First-principles data

At the B3LYP-D4/C-PCM level, the cleavage by HF in water of the Si-O bond linking SiH(CH3)2 and OSiH3 in a cluster model of a silylated oxide or low-k film (associative attack at 1 molar etchant, with 3 more water molecules included explicitly) (remark: this method missed its lab check) shows a Gibbs energy rise at 25 °C (between the two points that set ωB97M-V's barrier) of 94.7 kJ/mol.
At the B3LYP-D4/C-PCM level, the aqueous cleavage of the Si-H bond of SiF3-H by HF2⁻ with NH4⁺ (3 further explicit waters, etchant at 1 mol/L, its parts already together, associative path) (remark: this method missed its lab check; rough, as its top isn't a saddle) shows a Gibbs energy rise at 25 °C (between the two points that set ωB97M-V's barrier) of 30.9 kJ/mol.
According to B3LYP-D4/C-PCM, the aqueous cleavage of the Nb-N bond of NbO(OH)2-NHNbO(OH)2 (a cluster model of the oxidised surface of a nitride of Nb) by HCl (3 further explicit waters, etchant at 1 mol/L, its parts already together, a path on which the metal first binds the new group) (remark: this method missed its lab check; the metal has fewer neighbors than in many solids, so may react far more easily than its film; the metal may hold too few waters; ωB97M-V's barriers on metals are below measured ones; forms with a further bridge, which can be much lower, were left out) has a Gibbs energy rise at 25 °C (between the two points that set ωB97M-V's barrier) of 29.9 kJ/mol.
According to B3LYP-D4/C-PCM, the aqueous cleavage of the Si-N bond of Si(NH2)2(OH)-NH2 (a cluster model of silicon nitride) by H2F3⁻ (3 further explicit waters, etchant at 1 mol/L, associative path) (remark: this method missed its lab check; ωB97M-V's Si-N barriers are far below those from measured etch rates) has a Gibbs energy rise at 25 °C (between the two points that set ωB97M-V's barrier) of 23.3 kJ/mol.
At the B3LYP-D4/C-PCM level, Zr–O bond cleavage in Zr(OH)3-OZr(OH)3 (a cluster model of ZrO2) by H2O2 in aqueous solution with the reagent's O–O bond left intact (3 additional explicit H₂O, etchant at 1 mol L⁻¹, path starting with binding of the new group at the metal center) (remark: this method missed its lab check; the metal has fewer neighbors than in many solids, so may react far more easily than its film; the metal may hold too few waters; ωB97M-V's barriers on metals are below measured ones; forms with a further bridge, which can be much lower, were left out) shows a Gibbs energy rise at 25 °C (between the two points that set ωB97M-V's barrier) of 40.9 kJ/mol.
According to B3LYP-D4/C-PCM, Ge–O bond cleavage in Ge(OGeH3)(OH)2-OGeH3 (a cluster model of GeO2) by H2O2 in aqueous solution with the reagent's O–O bond left intact (associative attack at 1 molar etchant, with 3 more water molecules included explicitly) (remark: this method missed its lab check) has a Gibbs energy rise at 25 °C (between the two points that set ωB97M-V's barrier) of 53.5 kJ/mol.
At the B3LYP-D4/C-PCM level, the B-O bond-breaking reaction in wet etching of borosilicate glass (modeled as a B(OH)2-OSi(OH)3 cluster) by aqueous OH⁻ (associative attack at 1 molar etchant, with 4 more water molecules included explicitly) (remark: this method missed its lab check) shows a Gibbs energy rise at 25 °C (between the two points that set ωB97M-V's barrier) of 40.9 kJ/mol.
At the B3LYP-D4/C-PCM level, F⁻ attack on the Si–Ge bond of Si(OSiH3)2(GeH3)–GeH3, a cluster model of native-oxide-covered SiGe, in aqueous solution (associative attack at 1 molar etchant, with 3 more water molecules included explicitly) (remark: this method missed its lab check; ωB97M-V's barriers for Ge and SiGe are far above those from measured etch rates) shows a Gibbs energy rise at 25 °C (between the two points that set ωB97M-V's barrier) of 65.8 kJ/mol.
At the B3LYP-D4/C-PCM level, the aqueous cleavage of the Si-C bond of Si(CH3)(OH)2-CH3 (a cluster model of a low-k organosilicate) by OH⁻ (3 further explicit waters, etchant at 1 mol/L, associative path) (remark: this method missed its lab check; B3LYP-D4 and ωB97M-V disagree, so the saddle may be misplaced) shows a Gibbs energy rise at 25 °C (between the two points that set ωB97M-V's barrier) of 167.0 kJ/mol.
According to B3LYP-D4/C-PCM, the oxidative attack of aqueous H2O2, together with NH3, on the Si–Ge bond of the SiGe model cluster SiH3-GeH3 (stepwise oxidation mechanism, with 3 additional explicit waters, etchant as a preformed complex at 1 M) (remark: this method missed its lab check; ωB97M-V's barriers for Ge and SiGe are far above those from measured etch rates) has a Gibbs energy rise at 25 °C (between the two points that set ωB97M-V's barrier) of 82.9 kJ/mol.
At the B3LYP-D4/C-PCM level, the aqueous cleavage of the Hf-O bond of Hf(OH)3-OHf(OH)3 (a cluster model of HfO2) by water (6 further explicit waters, in pure water, hydrolysis) (remark: this method missed its lab check; the metal has fewer neighbors than in many solids, so may react far more easily than its film; the metal may hold too few waters; ωB97M-V's barriers on metals are below measured ones; forms with a further bridge, which can be much lower, were left out) shows a Gibbs energy rise at 25 °C (between the two points that set ωB97M-V's barrier) of 55.6 kJ/mol.
At the B3LYP-D4/C-PCM level, the NH3-assisted hydrolysis of the Si–Si bond in the silicon cluster model Si(SiH3)3-SiH3 in aqueous solution (associative attack at 1 molar etchant, with 3 more water molecules included explicitly) (remark: this method missed its lab check) shows a Gibbs energy rise at 25 °C (between the two points that set ωB97M-V's barrier) of 123.5 kJ/mol.
According to B3LYP-D4/C-PCM, Si–N bond cleavage by HF together with H3O⁺ in the silicon nitride cluster model Si(NHSiH3)(OH)2-NHSiH3 in aqueous solution (with 3 extra water molecules treated explicitly, 1 mol L⁻¹ preassembled etchant, via an associative pathway) (remark: this method missed its lab check; rough, as its top isn't a saddle; ωB97M-V's Si-N barriers are far below those from measured etch rates) has a Gibbs energy rise at 25 °C (between the two points that set ωB97M-V's barrier) of 19.6 kJ/mol.
At the B3LYP-D4/C-PCM level, NH2O⁻ attack on GeH2(SiH3)–H (molecular model of SiGe) in water with rupture of the Ge–H bond (associative attack at 1 molar etchant, with 3 more water molecules included explicitly) (remark: this method missed its lab check; ωB97M-V's barriers for Ge and SiGe are far above those from measured etch rates) shows a Gibbs energy rise at 25 °C (between the two points that set ωB97M-V's barrier) of 125.2 kJ/mol.
According to B3LYP-D4/C-PCM, the aqueous cleavage of the Ge-Ge bond of GeH2(GeH3)-GeH3 (a cluster model of germanium) by F⁻ (no further explicit waters, etchant at 1 mol/L, direct path with no adduct) (remark: this method missed its lab check; rough, as its top isn't a saddle; with so few waters the barrier may be far off; ωB97M-V's barriers for Ge and SiGe are far above those from measured etch rates) has a Gibbs energy rise at 25 °C (between the two points that set ωB97M-V's barrier) of 79.2 kJ/mol.
According to B3LYP-D4/C-PCM, aqueous-phase scission of the molybdenum–oxygen bond in MoO2(OH)-OMoO2OH (a molecular model for MoO3) by the OH⁻ ion (hydrolysis in 1 M etchant with 6 extra explicit solvent waters) (remark: this method missed its lab check; the metal has fewer neighbors than in many solids, so may react far more easily than its film; the metal may hold too few waters; ωB97M-V's barriers on metals are below measured ones; forms with a further bridge, which can be much lower, were left out) has a Gibbs energy rise at 25 °C (between the two points that set ωB97M-V's barrier) of 25.9 kJ/mol.